Computed values

BaCaAsF, (101)-cut slab, film thickness ~8 Å, plane indexed on the ordered lattice, Zn replacing the outermost Ca atoms
functional: sX-LDA
ionization potential: 4.42 eV

Y2OS2 (P21/c), (001) surface, 13.4 Å film
functional: GGA-PBEsol
ionization potential: 6.01 eV

Al3B2As5(100) (No. 119), film thickness 3.7 Å
functional: HSE06
ionization potential: 5.60 eV

SmSeO3Cl(010) (No. 62), film thickness 7.1 Å
functional: r²SCAN
ionization potential: 7.30 eV

ordered In0.4Al0.6N(100) (No. 5), film thickness 10.9 Å
functional: N12
ionization potential: 3.78 eV

ScBi2SbSe6, sheet
functional: GGA-PBEsol
remark: doubtful
ionization potential: 5.70 eV

Cs2CaClI3(010) (No. 71), film thickness 12.1 Å
functional: r²SCAN
ionization potential: 5.81 eV

Sn2NiF6(10-10) (No. 147), film thickness 15.2 Å
functional: GGA-PBEsol
ionization potential: 5.53 eV

V2AgO6(110) (No. 2), film thickness 9.9 Å
functional: GGA-PBEsol
ionization potential: 6.63 eV

Pb4SnSe2Te3(010) (No. 8), film thickness 8.9 Å
functional: HSE06
ionization potential: 4.93 eV

tetragonal zircon bismuth vanadium tetraoxide(100), film thickness 3.7 Å
functional: rev-vdW-DF2
ionization potential: 7.56 eV

BeCd2SeTe2(100) (No. 119), film thickness 4.2 Å
functional: GGA-PBEsol
ionization potential: 5.17 eV